Calculations on Ga4C2SSe (space group I-4) with HSE yield a calculated minimum direct band gap of 2.251 eV.